Computed values

w-BN (space group P6₃mc, hexagonal), (112̄0) surface plane, 5.1 Å thin film by HSE06@PBE -> electron affinity 2.0 eV [lab value: BN (cubic, F-43m): electron affinity = -0.3 eV]
Ga3AlN3P (space group Cm), (010) surface, 6.7 Å film by r2SCAN+rVV10 -> electron affinity 3.6 eV
monoclinic SnSSe (space group C2/m, monoclinic), two-dimensional structure, number of layers: 3 by PBE+D3 -> electron affinity 5.3 eV
orthorhombic BAl₂P₂As (space group Imm2, orthorhombic), (1 0 0) surface plane, 7.3 Å thin film by r2SCAN -> electron affinity 4.5 eV
tetragonal ordered PbTe₀.₅S₀.₅ (space group P4/mmm, tetragonal), (1 1 0) surface plane, 12.6 Å thin film by PBEsol -> electron affinity 4.0 eV
orthorhombic ordered Sn₀.₅Ge₀.₅O₂ (space group Cmmm, orthorhombic), (1 0 0) surface plane, 13.1 Å thin film by PBE0@PBE -> electron affinity 6.9 eV
wurtzite AlAs (space group P6₃mc, hexagonal), (112̄0) surface plane, 10.0 Å thin film by PBE -> electron affinity 3.8 eV [lab value: AlAs (zincblende, F-43m): electron affinity = 3.5 eV (298 K)]
monoclinic BaTeO₃ (space group P2₁/m, monoclinic), (0 0 1) surface plane, 20.3 Å thin film by LDA -> electron affinity 2.6 eV